Simulation summary

Cu₂CdSiSe₄ (space group I4̄) by DFT-PBEsol -> E_form -0.3 eV per atom
WMoSe₆ (space group P4/mmm) by DFT (LDA) -> E_form 0.2 eV per atom
CoNiGe₂ (space group P2₁) by DFT-r2SCAN (remark: doubtful: it includes the strain energy of another functional's geometry) -> E_form -0.1 eV per atom
Li3TaNb2O9 (space group Cmmm) by DFT (LDA) (remark: doubtful: it includes the strain energy of another functional's geometry) -> E_form -2.8 eV per atom